First-principles data

Hf<sub>3</sub>K<sub>2</sub>Se<sub>6</sub> (space group C2/m, monoclinic), element: K, temperature: 600, vacancies: 2 / PET-MAD, by classical dynamics / log₁₀ of the potassium self-diffusion coefficient (or its upper limit) from molecular dynamics with a universal machine-learning potential at 600 K with 2% of K sites vacant: -6.22 cm²/s / activation energy for K diffusion with 2% K vacancies from MD with a universal potential: 0.49 eV